Simulation summary

Task: estimate the r2SCAN, against HSE06's band edges result for Ni at an interstitial site in CaGeO3 perovskite (Pnma).
Answer: position of the defect's donor level below E_CBM 0.65 eV and min(ET − EV, EC − ET) for the deepest defect level 0.76 eV

Task: estimate the r2SCAN, against HSE06's band edges result for Cu on Si's site in 3C-SiC (F-43m).
Answer: position of the defect's donor level below E_CBM 1.94 eV, acceptor energy level EA measured from the top of the valence band 1.59 eV and min(ET − EV, EC − ET) for the deepest defect level 0.64 eV